First-principles data

Task: estimate the rev-vdW-DF2 result for the band of the umbrella of CH3 bonded to Si (2 modes per cell) at the reacting site after the step O-H* + SiMe3Cl → O-SiMe2Cl* + CH4 on a-SiO2 with 4.1 surface OH sites per nm² (1.5 nm² cell) (remark: such values missed their lab check in r2SCAN+rVV10; one small patch, and a learned potential made the glass; the product may have lower forms).
Answer: intensity-weighted band center in the harmonic approximation 1249 cm^-1